Computed values

Calculations on the complex formed by Al on the Si site and Mg on the Si site in β-Si₃N₄ (charge 0, spin 1/2, about C1 symmetry, nucleus: N with 3 Si at 1.72 to 1.73 Å, 2.74 Å from the atom with the most spin) with r2SCAN on HSE06 geometries yield a ¹⁴N quadrupole coupling constant e²qQ/h of -2.11 MHz and a ∫(ρ↑ − ρ↓) dV over the atom's Voronoi cell of 0.036 electrons.
Calculations on Zr on the Al site in wurtzite AlN (charge 0, spin 1/2, about Cs symmetry, nucleus: N with 3 Al at 1.85 to 1.87 Å and 1 Zr at 2.13 Å, 2.13 Å from the atom with the most spin) with HSE (remark: the sign means little, as η is near 1) yield a ¹⁴N quadrupole coupling constant e²qQ/h of 0.58 MHz and a quadrupole asymmetry parameter of 0.97.
With r2SCAN on HSE06 geometries, we obtain for the complex formed by Ca on the Ga site and F on the N site in wurtzite GaN [P6₃mc] (charge 0, spin 1/2, about C1 symmetry, nucleus: N with 4 Ga at 1.93 to 1.95 Å, 4.84 Å from the atom with the most spin) (remark: this charge is never the stable one) a ¹⁴N quadrupole coupling constant e²qQ/h of -0.17 MHz and a ∫(ρ↑ − ρ↓) dV over the atom's Voronoi cell of 0.012 electrons.
Calculations on the complex formed by Mg on the B site and O on the N site in h-BN (at the measured lattice, charge -1, spin 1/2, about Cs symmetry, nucleus: N with 3 B at 1.43 to 1.48 Å, 1.48 Å from the atom with the most spin, mean of 2 alike) with r2SCAN on HSE06 geometries yield a ¹⁴N quadrupole coupling constant e²qQ/h of -0.51 MHz and a ∫(ρ↑ − ρ↓) dV over the atom's Voronoi cell of 0.043 electrons.